1. Ni2AuInSb in P3m1: r²SCAN+SOC density of electronic states g(E) within roughly 0.4 eV on either side of the Fermi level 0.420 states/eV per atom
2. NpI3 in Cmcm, sheet, 1 layer: HISS ionization potential 6.92 eV
3. Sr2PdNiAs4 in Amm2: HSE06 computed band gap Eg 0.00 eV
4. B5P2AsSb2(010) surface in Imm2, slab thickness = 3.4 Å: HSE06 computed band gap Eg 1.58 eV
5. Hf2NbVN4(010) surface in Cm, slab thickness = 6.2 Å: r2SCAN density of electronic states g(E) within roughly 0.2 eV on either side of the Fermi level 0.380 states/eV per atom
6. Ti3MoC3N(11-20) surface in R3m, slab thickness = 7.6 Å: r2SCAN density of electronic states g(E) within roughly 0.2 eV on either side of the Fermi level 0.373 states/eV per atom
7. Ta2Nb6AsP7 in Pm, neutral Ta antisite on the Nb site (Ta_Nb) (site 2 of 6), supercell size: 32 atoms: r2SCAN average outward relaxation of the first-neighbor shell around the defect -0.003 Å, maximum host-atom displacement 0.008 Å
8. Sc8C3O in R-3m, Ta incorporated on the Sc sublattice (Ta_Sc) (next to 3 C), site fraction 1/16: r²SCAN+SOC density of electronic states g(E) within roughly 0.4 eV on either side of the Fermi level 0.597 states/eV per atom